Calculated properties

Ca-Hf co-doped wurtzite AlN with 8.33% Ca and 8.33% Hf on the cation sites, (0001) film, -3% biaxial strain, one Al$_{40}$Ca$_{4}$Hf$_{4}$N$_{48}$ SQS by r2SCAN+rVV10 (remark: this method missed its lab check) -> electromechanical coupling kt² 3.3 %
C vacancy with N in place of Si beside it near the interface of SiO2 on the polar faces of 4H-SiC, 4H-SiC(0001) Si-face/SiO$_{2}$, interface no. 1, 3.8 Å on the semiconductor side by DFT (r2SCAN) (remark: one site in one model; shallow levels aren't counted; the defect moves or rebonds away from this site; includes a wider rearrangement of the stack; a broken-symmetry spin state) -> stable charge with the Fermi level at the VBM of 4H-SiC 0.00 e, stable charge with the Fermi level at the CBM of 4H-SiC -3 e
an isolated pair of neutral Mo and Bi atoms, lowest electronic state found, the interaction energy over the bare nuclei's repulsion by scalar-relativistic r2SCAN (remark: not checked against measurements) -> screening function (0.9 Å apart) 0.00853, screening function (1 Å apart) 0.00606, screening function (1.1 Å apart) 0.00439
La-doped monoclinic Hf$_{0.5}$Zr$_{0.5}$O$_{2}$ (P21/c) with La on 12.5% of cation sites and charge-compensating vacancies on 3.12% of O sites, lattice-matched to the polar phase's (001) plane under +2% biaxial strain, own minimum-energy orientation, cation disorder from a single Hf$_{14}$Zr$_{14}$La$_{4}$O$_{62}$ SQS by r2SCAN+rVV10 (remark: not checked against measurements) -> calculated band gap (counting any defect levels) 4.08 eV
amorphous Si$_{3}$N$_{4}$ film surface with NH$_{2}$ and NH site densities of 4.3 and 4.3 nm⁻², respectively, reaction N-H* + Hf(MeCp)2Me2 → N-Hf(MeCp)2Me* + CH4 (Hf(MeCp)2Me2 = dimethylbis(methylcyclopentadienyl)hafnium) at a full inhibitor layer of acetic acid (bound by AcOH + NH2* → C2H3O2* + NH3; 4.3 per nm²), cell footprint 1.16 nm² by r2SCAN+rVV10 (remark: one patch of a glass that a learned potential made; the slab has a lower form) -> reacting H-C distance at the transition state 1.30 Å, reacting Hf-N distance at the transition state 3.03 Å, reacting N-H distance at the transition state 1.45 Å, reacting Hf-C distance at the transition state 2.50 Å
gaseous PH2 by PBE0-D3(BJ) -> dipole moment 0.58 D, HOMO energy -7.24 eV, calculated HOMO-LUMO gap 4.13 eV, zero-point energy 35.3 kJ/mol, standard entropy at 298 K 213 J/(mol K), harmonic wavenumber of the strongest infrared band 2398 cm-1
H_i in amorphous InGaZnO$_{4}$ with a low mass density of 4.75 g/cm³, model 7 (168 atoms/cell) by hybrid DFT (HSE06) (remark: a learned potential made the glass; not checked against measurements; the RPA puts such levels lower in energy) -> transition level below conduction band (+1/-1, between each charge's most stable site, counting only the hydride at -1) -0.64 eV, transition level below conduction band (+1/-1, between each charge's most stable site) -0.06 eV
reaction GeF(OH)(g) + e⁻ → GeF⁺(g) + OH⁻(g) + e⁻ by r2SCAN-D4//ωB97X-D3(BJ) (remark: not checked against measurements) -> thermochemical threshold energy at 0 K 10.58 eV
alpha-cristobalite SiO$_{2}$ (101) surface, single silanol coverage 4.9 /nm², reaction O-Ru(C5H5)* + H2O → O-Ru(OH)* + CpH (co-reactant's ligand exchange; following O-H* + RuCp2 → O-Ru(C5H5)* + CpH; the grafted Ru is bonded to one O and one OH of the surface), cell cross-section 1.63 nm² parallel to the surface by ωB97M-V//r2SCAN+rVV10 (remark: not checked against measurements) -> adsorption energy before reaction (negative if bound) -0.94 eV, reaction energy (from the separated reactants to the separated products) 2.38 eV, reaction energy (from the separated reactants to the adsorbed products, before desorption) 0.46 eV, desorption energy of the gaseous product 1.92 eV
hydroxylated MgO(111), with 13.1 bridging OH per nm² by r2SCAN on r2SCAN+rVV10 geometries -> electronic dielectric constant (in the middle of a thin slab, along its normal) 2.9
otherwise clean Si(001)-2×1, reaction BH2* → BH* + H* (decomposition of an adsorbed fragment; the group's H moves to a surface Si atom that is three or more bonds from its site, and its B atom bonds to a surface Si atom that is two bonds from its site) at the two atoms of one dimer (Si-BH2 and Si-H), 2.36 nm² cell by r2SCAN+rVV10 (remark: a bare dimer is flat rather than buckled in some state; the surface rearranged as it relaxed) -> length of the new H-Si bond in the product 1.49 Å, length of the new B-Si bond in the product 2.00 Å
the reaction CH2CN* → CH2* + CN* on Si-terminated NiSi2(111) by RPBE//rev-vdW-DF2 -> activation barrier from the adsorbed reactant 1.85 eV
the reaction MoI3* → MoI2* + I* on Mo(111) by optB88-vdW//rev-vdW-DF2 (remark: the same calculation in rev-vdW-DF2 missed its lab check) -> activation barrier from the adsorbed reactant 0.32 eV
H loss from cyclo[C(CHC)CH(O)CHCHCHCH]* to the surface, giving cyclo[C(CHC)CH(O)CCHCHCH]* + H*, on Ru(10$\bar{1}$5) by harmonic transition-state theory on r2SCAN+rVV10//rev-vdW-DF2 (remark: the same calculation in rev-vdW-DF2 missed its lab check on barriers) -> log10 of the forward rate constant in s⁻¹ (200 °C) -2.0, log10 of the forward rate constant in s⁻¹ (300 °C) 0.6, log10 of the forward rate constant in s⁻¹ (400 °C) 2.5, log10 of the backward rate constant in s⁻¹ (300 °C, per site at unit coverages) 2.9
bare W(110) slab, reaction HfCp2Me2 → Hf(C5H5)2Me* + Me* (HfCp2Me2 = bis(cyclopentadienyl)dimethylhafnium) at a full inhibitor layer of (dimethylamino)trimethylsilane (bound by SiMe3(NMe2) → SiC5H14N* + ½ H2; 2.0 per nm²), surface cell area 1.48 nm², p = 10 Pa by transition-state theory on optB88-vdW//r2SCAN+rVV10 (remark: not checked against measurements; a product has no bond to the surface, and might desorb; the inhibitors move aside, over an unknown barrier; the product can fall back, so it assumes a further step that takes 1 s; with estimated vibrations) -> log10 of the net rate per site in s⁻¹, ignoring competing reactions (150 °C) -14.9, log10 of the net rate per site in s⁻¹, ignoring competing reactions (250 °C) -14.5, log10 of the net rate per site in s⁻¹, ignoring competing reactions (350 °C) -14.8
ZrB2 [P6/mmm], AlB2-type structure, in shear on (11-22) along [11-2-3], other stresses relaxed by DFT (r2SCAN) -> shear modulus (at small strain) 188 GPa
Cs–W pair (neutral atoms, isolated), lowest electronic state found, unrestricted calculation by scalar-relativistic ωB97M-V (remark: unlike r2SCAN's) -> net number of unpaired spins (1.2 Å apart) 1
hydroxylated monoclinic HfO2(-111), with 2.3 terminal OH, 2.3 bridging OH and 2.3 H2O per nm², etch step *Hf + *OH + HF(g) + NH3(g) → *Hf-F + H2O(g) + NH3(g) (HF turning OH into H2O, with NH3 as the proton's relay), 1.31 nm² cell by r2SCAN+rVV10 (remark: the saddle covers only a later part of the step) -> zero-point correction to the activation barrier (from the start of the path) -0.10 eV, zero-point correction to the transition-state energy (relative to the separated reactants) 0.13 eV
GaN [P6$_{3}$mc], Al_Ga at the PSF on the (11$\bar{2}$0) plane, R = 1/2[1$\bar{1}$01], q = 0 by PBEsol on r2SCAN geometries (remark: not checked against measurements) -> segregation energy (on the site nearest the fault plane, negative if bound) 0.010 eV, segregation energy (on the lowest site near the fault, negative if bound) -0.047 eV
NiAl(110) with 1.1 Cl per nm² on its terrace, etch step *AlCl + *Cl → AlCl2(g) (the Al is an adatom, and takes Cl from the terrace), simulation cell with a 0.92 nm² cross-section parallel to the surface by rev-vdW-DF2//r2SCAN+rVV10 (remark: not checked against measurements; the open-shell product is less sure) -> reaction energy (to the separated products) 2.50 eV, desorption energy of the gaseous product 2.93 eV
regular Al-O bond near the interface of Al2O3 on Al0.25Ga0.75N(0001), 1.6 Å into the amorphous Al2O3 from interface 1, the Ga face, (0001), of Al0.25Ga0.75N against Al2O3, total charge 0, reaction: among the atoms of Al-O + HF, a step that breaks O-Al, Al-F, O-H and Al-F and forms O-H, O-Al, Al-F and Al-F by DFT (r2SCAN) (remark: one path at one site in one model; not checked against measurements) -> reaction energy (final less initial state) 2.16 eV
antipolar orthorhombic (Pbca) HfO2 with Gd on 6.25% of the cation sites and Ta on 6.25% of the cation sites, stress-free, one quasi-random Hf28Gd2Ta2O64 cell by DFT (LDA) (remark: not checked against measurements) -> shortest edge of the pseudocubic cell 4.967 Å, middle edge of the pseudocubic cell 5.017 Å, longest edge of the pseudocubic cell 5.186 Å
a-TiO$_{2}$ slab with 4.1 surface OH per nm², H2O adsorbed on a full inhibitor layer of aniline (bound by aniline + OH* → C6H6N* + H2O; 2.7 per nm²), cell footprint 1.46 nm² by transition-state theory on HSE06-D3(BJ)//r2SCAN+rVV10 (remark: r2SCAN+rVV10 missed its lab check on layers' densities and losses; one patch of a glass that a learned potential made) -> Arrhenius activation energy of molecular desorption (250 °C) 0.51 eV, log10 of the rate constant of molecular desorption in s⁻¹ (150 °C) 10.0, log10 of the rate constant of molecular desorption in s⁻¹ (250 °C) 11.2, log10 of the rate constant of molecular desorption in s⁻¹ (350 °C) 12.0, log10 of the rate constant of molecular desorption in s⁻¹ (450 °C) 12.5
adsorbate-free α-MoO$_{3}$(010), ligand transfer O* + COF2 → O-COF* + F*, which hands F to a top Mo atom (originally bonded to 6 O), simulation cell with a 1.29 nm² cross-section parallel to the surface by transition-state theory on RPBE//r2SCAN+rVV10 (remark: not checked against measurements; the slab may be too thin) -> log10 of the rate of crossing the barrier in s⁻¹ (from the gas at 1 Torr, per free site, 150 °C) -23.8, log10 of the rate of crossing the barrier in s⁻¹ (from the gas at 1 Torr, per free site, 250 °C) -19.1, log10 of the rate of crossing the barrier in s⁻¹ (from the gas at 1 Torr, per free site, 350 °C) -15.8